Computed values

one Cs atom on free-standing monolayer 1T-PtSe2 with one Se vacancy in the upper face was studied in HSE06+rVV10 on r2SCAN+rVV10 geometries (remark: the same calculation in r2SCAN+rVV10 missed its lab check), where its E_bind at the most favourable binding site, free-atom reference, positive when bound equals 3.30 eV, its transition-state energy for penetration relative to the free atom equals 2.39 eV, its most favourable site energy, adatom on the perfect sheet taken as zero equals -1.16 eV and its energy difference between the penetration transition state and an adatom on the pristine sheet, positive if the transition state is higher equals 4.52 eV. 1H-MoS₂ monolayer, free-standing, with one top-side S point vacancy and one W atom was studied in rev-vdW-DF2 on r2SCAN+rVV10 geometries (remark: the same calculation in r2SCAN+rVV10 missed its lab check; a lower state that displaces an atom of the sheet isn't counted), where its E_bind at the most favourable binding site, free-atom reference, positive when bound equals 5.12 eV and its most favourable site energy, adatom on the perfect sheet taken as zero equals -2.99 eV. a single Li adatom on free-standing monolayer h-BN with an H-terminated six-atom ring vacancy (6 rim atoms, one H each) was studied in RPBE on r2SCAN+rVV10 geometries (remark: the same calculation in r2SCAN+rVV10 missed its lab check), where its E_bind at the most favourable binding site, free-atom reference, positive when bound equals 0.06 eV, its transition-state energy for penetration relative to the free atom equals 0.33 eV, its most favourable site energy, adatom on the perfect sheet taken as zero equals -0.13 eV and its energy difference between the penetration transition state and an adatom on the pristine sheet, positive if the transition state is higher equals 0.27 eV. Within HSE06+rVV10 on r2SCAN+rVV10 geometries, one iridium atom on an unsupported 1H-MoSe₂ monolayer with two neighbouring columns of selenium removed (remark: the same calculation in r2SCAN+rVV10 missed its lab check) is found to have an E_bind at the most favourable binding site, free-atom reference, positive when bound of 6.46 eV, a transition-state energy for penetration relative to the free atom of -5.82 eV, a most favourable site energy, adatom on the perfect sheet taken as zero of -3.66 eV and an energy difference between the penetration transition state and an adatom on the pristine sheet, positive if the transition state is higher of -3.02 eV. Interstitial C paired with Zn substituting for Cu in copper in Fm3̄m, No. 225 (108-site supercell, 4.02 Å apart, sharing 1 host neighbour, C beside 6 Cu) was studied in RPBE on rescaled r2SCAN geometries (remark: not checked against measurements), where its pair binding energy (positive when binding is favorable) equals 0.011 eV. Interstitial C paired with Al substituting for Mo in molybdenum in Im3̄m, No. 229 (108-site supercell, 2.22 Å apart, sharing 4 host neighbours, C beside 5 Mo) was studied in RPBE on rescaled r2SCAN geometries (remark: not checked against measurements; the interaction reaches far, so further shells and periodic images may matter), where its pair binding energy (positive when binding is favorable) equals -0.293 eV. Within r2SCAN+rVV10, one Zn atom on free-standing monolayer 1H-MoS2 with one S vacancy in the upper face (remark: this method missed its lab check) is found to have an E_bind at the most favourable binding site, free-atom reference, positive when bound of 1.08 eV, a transition-state energy for penetration relative to the free atom of 3.89 eV, an energy change on moving one Zn atom from the bulk to its most stable site of 0.61 eV, an energy relative to bulk Zn at the transition state for passing through of 5.58 eV, a most favourable site energy, adatom on the perfect sheet taken as zero of -0.89 eV and an energy difference between the penetration transition state and an adatom on the pristine sheet, positive if the transition state is higher of 4.08 eV. one tin atom on an unsupported hexagonal BN monolayer with a 21.8° tilt boundary of five- and seven-membered rings, with N-N bonds was studied in HSE06+rVV10 on r2SCAN+rVV10 geometries (remark: the same calculation in r2SCAN+rVV10 missed its lab check), where its E_bind at the most favourable binding site, free-atom reference, positive when bound equals 1.71 eV, its transition-state energy for penetration relative to the free atom equals 2.35 eV, its most favourable site energy, adatom on the perfect sheet taken as zero equals -1.18 eV and its energy difference between the penetration transition state and an adatom on the pristine sheet, positive if the transition state is higher equals 2.89 eV. single Ni atom on freestanding graphene containing a C monovacancy at 4% biaxial tension was studied in rev-vdW-DF2 on r2SCAN+rVV10 geometries (remark: the same calculation in r2SCAN+rVV10 missed its lab check), where its E_bind at the most favourable binding site, free-atom reference, positive when bound equals 7.55 eV, its transition-state energy for penetration relative to the free atom equals -6.48 eV, its most favourable site energy, adatom on the perfect sheet taken as zero equals -5.62 eV and its energy difference between the penetration transition state and an adatom on the pristine sheet, positive if the transition state is higher equals -4.54 eV. The Ti-F complex (substitutional Ti and off-center substitutional F on two Al sites) in aluminum in Fm3̄m, No. 225 (108-site supercell, 4.34 Å apart, on lattice sites 4.88 Å apart, sharing 1 host neighbour, F beside 3 Al) was studied in PBEsol on rescaled r2SCAN geometries (remark: the same calculation in r2SCAN missed its lab check on indium's pairs in Cu and Ag; takes r2SCAN's k-mesh correction, which is too large for this functional; may include binding to the vacancy beside F; the interaction reaches far, so further shells and periodic images may matter; may not be converged with the k-mesh), where its pair binding energy (positive when binding is favorable) equals 0.076 eV. Within RPBE on r2SCAN+rVV10 geometries, a single Pd adatom on free-standing pristine graphene under 4% biaxial tensile strain (remark: the same calculation in r2SCAN+rVV10 missed its lab check) is found to have an E_bind at the most favourable binding site, free-atom reference, positive when bound of 0.89 eV and a transition-state energy for penetration relative to the free atom of 8.54 eV. one Bi atom on free-standing monolayer 1T-ZrS2 with two S vacancies, one in each face and as close as they can be was studied in RPBE on r2SCAN+rVV10 geometries (remark: the same calculation in r2SCAN+rVV10 missed its lab check; may not be converged; the empty opening is metastable), where its E_bind at the most favourable binding site, free-atom reference, positive when bound equals 2.38 eV, its transition-state energy for penetration relative to the free atom equals -0.59 eV, its most favourable site energy, adatom on the perfect sheet taken as zero equals -2.08 eV and its energy difference between the penetration transition state and an adatom on the pristine sheet, positive if the transition state is higher equals -0.30 eV. Within RPBE on r2SCAN+rVV10 geometries, 1H-MoTe₂ monolayer, free-standing, with one top-side Te point vacancy and one Li atom (remark: the same calculation in r2SCAN+rVV10 missed its lab check) is found to have an E_bind at the most favourable binding site, free-atom reference, positive when bound of 2.19 eV, a transition-state energy for penetration relative to the free atom of 0.31 eV, a most favourable site energy, adatom on the perfect sheet taken as zero of -1.17 eV and an energy difference between the penetration transition state and an adatom on the pristine sheet, positive if the transition state is higher of 1.33 eV. Within PBEsol on rescaled r2SCAN geometries, a pair of substitutional Ga and In atoms on the Ag sublattice of elemental silver in Fm3̄m, No. 225 (108-site supercell) (remark: the same calculation in r2SCAN missed its lab check on indium's pairs in Cu and Ag) is found to have an E_b of the most stable configuration found (E_b > 0 for attraction) of -0.019 eV. Within rev-vdW-DF2 on r2SCAN+rVV10 geometries, one W adatom on free-standing monolayer h-BN with a tetravacancy (one N and its three neighbours removed) with O substituted at all 6 rim sites (remark: the same calculation in r2SCAN+rVV10 missed its lab check) is found to have an E_bind at the most favourable binding site, free-atom reference, positive when bound of 0.38 eV, a transition-state energy for penetration relative to the free atom of 0.70 eV, a most favourable site energy, adatom on the perfect sheet taken as zero of -0.04 eV and an energy difference between the penetration transition state and an adatom on the pristine sheet, positive if the transition state is higher of 1.05 eV. one molybdenum atom on an unsupported 1T-phase SnS₂ monolayer with one sulfur vacancy on the upper side was studied in r2SCAN+rVV10 (remark: this method missed its lab check; may not be converged), where its E_bind at the most favourable binding site, free-atom reference, positive when bound equals 5.80 eV, its energy change on moving one Mo atom from the bulk to its most stable site equals 0.19 eV and its most favourable site energy, adatom on the perfect sheet taken as zero equals -2.05 eV. Within HSE06+rVV10 on r2SCAN+rVV10 geometries, single Cr atom on freestanding 1H-phase WS₂ monolayer with two S vacancies on opposite faces at nearest sites (remark: the same calculation in r2SCAN+rVV10 missed its lab check) is found to have an E_bind at the most favourable binding site, free-atom reference, positive when bound of 2.46 eV, a transition-state energy for penetration relative to the free atom of 2.03 eV, a most favourable site energy, adatom on the perfect sheet taken as zero of -1.63 eV and an energy difference between the penetration transition state and an adatom on the pristine sheet, positive if the transition state is higher of 2.86 eV. Within RPBE on r2SCAN+rVV10 geometries, a lone gallium (Ga) atom on free-standing monolayer hexagonal BN with a single B vacancy whose 3 surrounding atoms are O-substituted (remark: the same calculation in r2SCAN+rVV10 missed its lab check) is found to have an E_bind at the most favourable binding site, free-atom reference, positive when bound of -0.03 eV, a transition-state energy for penetration relative to the free atom of 3.31 eV, a most favourable site energy, adatom on the perfect sheet taken as zero of -0.04 eV and an energy difference between the penetration transition state and an adatom on the pristine sheet, positive if the transition state is higher of 3.24 eV. one Ta atom on free-standing pristine monolayer 1T-TiS2 was studied in rev-vdW-DF2 on r2SCAN+rVV10 geometries (remark: the same calculation in r2SCAN+rVV10 missed its lab check; a lower state that displaces an atom of the sheet isn't counted), where its E_bind at the most favourable binding site, free-atom reference, positive when bound equals 7.63 eV. one Mo atom on a free-standing 1H-MoSe₂ sheet with an O impurity on one Se site of the upper surface was studied in r2SCAN+rVV10 (remark: this method missed its lab check), where its E_bind at the most favourable binding site, free-atom reference, positive when bound equals 2.52 eV, its transition-state energy for penetration relative to the free atom equals -0.49 eV, its energy change on moving one Mo atom from the bulk to its most stable site equals 3.47 eV, its energy relative to bulk Mo at the transition state for passing through equals 5.50 eV, its most favourable site energy, adatom on the perfect sheet taken as zero equals -1.55 eV and its energy difference between the penetration transition state and an adatom on the pristine sheet, positive if the transition state is higher equals 0.47 eV. a single Au adatom on free-standing graphene with a divacancy whose reconstruction gives three five-membered and three seven-membered rings was studied in r2SCAN+rVV10 (remark: this method missed its lab check), where its E_bind at the most favourable binding site, free-atom reference, positive when bound equals 1.38 eV, its transition-state energy for penetration relative to the free atom equals 3.36 eV, its energy change on moving one Au atom from the bulk to its most stable site equals 2.43 eV, its energy relative to bulk Au at the transition state for passing through equals 7.17 eV, its most favourable site energy, adatom on the perfect sheet taken as zero equals -0.88 eV and its energy difference between the penetration transition state and an adatom on the pristine sheet, positive if the transition state is higher equals 3.86 eV. Within HSE06+rVV10 on r2SCAN+rVV10 geometries, one Ag atom on an unsupported 1H-MoS₂ monolayer in which a single Mo is replaced with Nb (remark: the same calculation in r2SCAN+rVV10 missed its lab check) is found to have an E_bind at the most favourable binding site, free-atom reference, positive when bound of 2.44 eV, a transition-state energy for penetration relative to the free atom of 4.62 eV, a most favourable site energy, adatom on the perfect sheet taken as zero of -1.72 eV and an energy difference between the penetration transition state and an adatom on the pristine sheet, positive if the transition state is higher of 5.35 eV. Within RPBE on r2SCAN+rVV10 geometries, a single Zr adatom on suspended graphene with a six-atom vacancy formed by removing one hexagonal ring (remark: the same calculation in r2SCAN+rVV10 missed its lab check) is found to have an E_bind at the most favourable binding site, free-atom reference, positive when bound of 10.35 eV and a most favourable site energy, adatom on the perfect sheet taken as zero of -8.96 eV. Within HSE06+rVV10 on r2SCAN+rVV10 geometries, one Sr atom on free-standing pristine monolayer 1T-PtS2 (remark: the same calculation in r2SCAN+rVV10 missed its lab check) is found to have an E_bind at the most favourable binding site, free-atom reference, positive when bound of 3.07 eV and a transition-state energy for penetration relative to the free atom of 1.31 eV.